Calculated properties

[r2SCAN with semicore states] amorphous In-Ga-Zn-O (In:Ga:Zn = 4:1:1), O atom (bonded to 2 In, 1 Ga and 1 Zn at 1.87 to 2.15 Å), pristine structure from quench run 5 (remark: such values missed their lab check; a learned potential made the glass): ¹⁷O QCC (C_Q) = 3.26 MHz
[r²SCAN] indium gallium oxide (amorphous, 1 In per 1 Ga), O atom (bonded to 3 In; 2.74 Å from the defect) at an O vacancy with one H 3.4 Å away (charge -1; as H on metal; the missing O was bonded to 3 In and 1 Ga; the metals nearest to the vacant site are In at 1.5 Å, In at 2.0 Å, Ga at 2.2 Å, In at 3.3 Å and Ga at 3.6 Å) (remark: not checked against measurements; a learned potential made the glass; metals trap two of the electrons, and in HSE06 such forms are almost never as stable as charge +1; without the cell's charged background, about 0.2 eV higher per unit of positive charge; with the core hole its sign may differ): ΔEB(O 1s, initial state) with respect to the pristine-film O average = -0.16 eV, ΔEB(O 1s, initial state) with respect to the same site in the defect-free cell = -0.34 eV
[DLPNO-CCSD(T)/CBS//B3LYP-D4 plus ωB97M-V/SMD solvation with no outer waters and a literature proton hydration energy] solution equilibrium [Y(NH2OH)(H2O)7]^3+ <=> [Y(NH2O)(H2O)6]^2+ + H2O + H^+ (water as solvent), ligand, in any protonation state: hydroxylamine (remark: the same calculation in ωB97M-V/SMD missed its lab check; the method's mean absolute error on like measurements is 4.4 log units): acidity constant pK_a at 25 °C = 5.0
[HISS] rock-salt MgO, Rh_Mg center, overall spin moment 1 μB when the defect charge is +2, 0 μB when it is +1: ΔQ in the one-dimensional configuration coordinate diagram (+2/+1) = 1.01 amu^½ Å, largest atom displacement on changing charge state, +2/+1 = 0.08 Å
[r2SCAN+rVV10] one N2 molecule on free-standing monolayer 1H-WS2 with two S vacancies on opposite faces, placed as close as they can be, physisorbed (remark: the molecule can also react with the sheet): COM–sheet midplane separation = 4.16 Å, in-plane distance from the molecule's centre of mass to the defect centre = 0.34 Å, molecular tilt angle relative to the sheet normal = 68 degrees, net Bader charge on the molecule = -0.02 e, minimum N(molecule)–W(membrane) separation = 4.22 Å, minimum N(molecule)–S(membrane) separation = 3.66 Å
[TASK on r2SCAN geometries] CdTe (F-43m) with As on 6.25% of the Te sites (9.0×10²⁰ cm⁻³), periodic array of neutral dopants, at the undoped r2SCAN+rVV10 lattice, no spin-orbit coupling (remark: not checked against measurements): VBM shift upon doping, with host-core alignment = 0.132 eV, retained spectral weight at the valence band maximum (VBM) = 93 %, As character at the top of the valence band = 8.9 %, ΔEC on doping (host-core aligned) = 0.026 eV, conduction-band-edge spectral weight after doping = 100 %, fraction of the conduction band edge state on arsenic = 2.9 %
[transition-state theory on ωB97M-V//r2SCAN+rVV10] α-cristobalite SiO2(101) with 4.9 single silanols per nm², reaction O-H* + CrO2Cl2 → O-CrO2Cl* + HCl (first ligand exchange), 1.63 nm² cell (remark: r2SCAN+rVV10 missed its lab check on barriers): log10(k/s⁻¹) from the adsorbed state at 300 °C = 5.2, log10(k/s⁻¹) from the adsorbed state at 400 °C = 6.1
[r2SCAN+rVV10 on rev-vdW-DF2 geometries] bare Au(111), ordered monolayer of the sulfonic acid C10H5F17O3S (R-SO3H → RSO3* + ½ H2, R = 1H,1H,2H,2H-perfluorodecyl) (remark: not checked against measurements; without the herringbone reconstruction; a small difference, which magnifies errors): grafting energy per additional molecule between grafting densities of 2.29 and 2.75 nm⁻² (negative = favourable) = -2.0 eV, grafting energy per additional molecule between grafting densities of 2.75 and 3.43 nm⁻² (negative = favourable) = -1.5 eV